DFT results

| Compound | Space group | Case | Method | Result |
|---|---|---|---|---|
| orthorhombic Hf4CN(010) slab | Cmmm, #65 | 3.8 Å thick film | SevenNet-l3i5 (machine-learned potential) | surface energy 1.42 J/m2 |
| HfZr2NbN4 | P-6m2 | - | MACE-MPA-0 (machine-learned potential) | formation energy -1.59 eV/atom |